[r²SCAN] rhombohedral Ba3(PO4)2 (tribasic barium phosphate) (space group R-3m): energy of formation = -3.15 eV/atom; vs measured: formation enthalpy -992 kcal/mol (298 K)